DFT results

When a surface Ni atom (bonded to H and 4 Si; 0.1 Å above the adsorbate-free surface's top heavy atom) beside reacted SiH2I2 (split into SiH2 (on Ni and Si), I (on Ni) and I (on Si)) on pristine NiSi(010) in the Pnma setting with b as the smallest lattice parameter (surface concentration Γ = 0.89 nm⁻²) is calculated with PBEsol ΔSCF on r²SCAN+rVV10 geometries (remark: its lab check passed, but had no case like this; the thin slab distorts; the surface is metastable, as it has a lower form; its calibration, in a metal, may not carry over; other products may be lower), the core-level Ni 2p3/2 binding energy (from the Fermi level, calibrated to one measured line) is 852.95 eV.
When a freestanding (001)-oriented HfO2 thin film 6 cation layers thick, cut from the ferroelectric orthorhombic Pca2_1 phase (polar direction c, 1×2 lateral cell, positive face capped with 2 OH⁻ and negative face with 2 H⁺, 2 Nd atoms on the Hf sublattice and 1 vacant O site per 52 Å² cell, dopants confined to the outermost cation layer of the positive-polarity face) is calculated with one-shot HSE06 on r²SCAN+rVV10 orbitals and geometries (remark: not checked against measurements; sensitive to the arrangement of H; the k-mesh can miss a band edge; 4f levels left out), the ionisation energy (polarization's positive face) is 6.84 eV, the ionisation energy (polarization's negative face) is 6.17 eV, the electron affinity (polarization's positive face) is 2.00 eV, the electron affinity (polarization's negative face) is 1.32 eV and the calculated band gap (counting any surface states) is 4.85 eV.